Computed values

| Crystal | Space group | System | Functional | Remark | Result |
|---|---|---|---|---|---|
| NbTeSe4 | #15 | - | HSE06+D3(BJ) | doubtful: the cell and its end members may not have kept one structure | ΔH_mix relative to TeSe2 (C2/m) and NbSe2 (C2/m) 86.83 meV per atom |
| ordered Ga0.5Al0.5N | #129 | +1.6% (001) biaxial strain, out-of-plane dimension fixed | sX-LDA | - | theoretical band gap E_g 2.7 eV |
| NiPt2W | #139 | - | PET-OMat-S (machine-learned potential) | - | stiffness matrix element C44 124.9 GPa; Voigt-Reuss-Hill Poisson ratio ν_VRH 0.335; longitudinal sound velocity v_l (polycrystalline) 4.612 km s⁻¹; v_t (polycrystal) 2.295 km s⁻¹; θ_D from elastic constants 315.6 K |
| 2H-tantalum(IV) sulfide | - | (0001) plane strained biaxially by -3% | HSEsol | - | theoretical band gap E_g 0.0 eV |
| PtCs2P2 | #63 | - | SCAN+rVV10 | - | electron effective mass 0.62 m₀ |
| AlV3Zr2 | #166 | - | SevenNet-0 (machine-learned potential) | - | lowest q = 0 optical phonon frequency ν_opt (minus sign if imaginary) 58.93 cm-1 |
| TiLi2I6 | #148 | - | r²SCAN+D3(BJ) | - | lowest q = 0 optical phonon frequency ν_opt (minus sign if imaginary) 50.78 cm-1 |
| Y4AsP2Te | #65 | - | MS0 | - | density of states within about 0.2 eV of the Fermi energy 0.211 states/eV per atom |